First-principles data

Calculations on NaNbO2 (P-6m2) with r2SCAN yield a heat of formation of -2.5 eV atom⁻¹.